DFT results

1. Ir (space group R-3m): RPA@r2SCAN E − E<sub>fcc</sub> 46.24 meV/atom